First-principles data

| Compound | Space group | Method | Result |
|---|---|---|---|
| La<sub>2</sub>MgZn<sub>3</sub>Ge<sub>4</sub> | P-4m2 | DFT (r2SCAN) | lanthanum 5d occupation number per atom 2.2; E<sub>F</sub>-referenced center of mass of the occupied La 5d partial DOS -3.33 eV; lanthanum 4f occupation number per atom 0.2; E<sub>F</sub>-referenced center of mass of the occupied La 4f partial DOS -1.86 eV; zinc 3d occupation number per atom 9.9; E<sub>F</sub>-referenced center of mass of the occupied Zn 3d partial DOS -8.24 eV |
| C<sub>14</sub>H<sub>12</sub>N<sub>2</sub>O<sub>4</sub>Pb | P-1 | r2SCAN+rVV10 | nitrogen 2p occupation number per atom 4.1; normalized first moment of the occupied N 2p projected density of states about the VBM -5.80 eV; hydrogen 1s occupation number per atom 0.6; normalized first moment of the occupied H 1s projected density of states about the VBM -6.50 eV; lead 6s occupation number per atom 1.9; normalized first moment of the occupied Pb 6s projected density of states about the VBM -5.98 eV |